Calculated properties

crystal & symmetry & functional & heat of formation [eV per atom] \\
\hline
Ag$_{6}$In & C2/m, #12 & PET-OMAD-S (machine-learned potential) & -0.03 \\